Simulation summary

The (001) face of ScSi (Pnma, #62) (5.3 Å slab) was studied in r2SCAN, where its density of electronic states g(E) within roughly 0.2 eV on either side of the Fermi level equals 1.090 states/eV per atom.
Within r2SCAN+SOC, CuAgSb (P4/nmm, #129) is found to have a density of electronic states g(E) within roughly 0.2 eV on either side of the Fermi level of 0.326 states/eV per atom.
C40 VSi2 (P6422) was studied in rMS-RPBEl, where its density of electronic states g(E) within roughly 0.2 eV on either side of the Fermi level equals 0.558 states/eV per atom.
Within WC, AuRhZr (I4mm, #107) is found to have a density of electronic states g(E) within roughly 0.2 eV on either side of the Fermi level of 0.648 states/eV per atom and an average band velocity magnitude at E_F of 2.963 10⁵ m/s.
Within r2SCAN, a (110) surface slab of Au8Pd (≈12-Å-thick layer, film plane {100} in the underlying cubic frame, outermost Au exchanged for Pt) is found to have a density of electronic states g(E) within roughly 0.2 eV on either side of the Fermi level of 1.022 states/eV per atom.
The (001) surface of Ti5VIr6 (Immm) (18.2 Å film) was studied in PBEsol, where its density of electronic states g(E) within roughly 0.2 eV on either side of the Fermi level equals 0.885 states/eV per atom.
A 2D form of Ni5AsTe2 (I4/mmm, #139) (2-layer) was studied in HSE06+D3(BJ), where its density of electronic states g(E) within roughly 0.2 eV on either side of the Fermi level equals 0.387 states/eV per atom.
PdGeBi (C2/m, #12) was studied in HISS, where its density of electronic states g(E) within roughly 0.2 eV on either side of the Fermi level equals 0.291 states/eV per atom.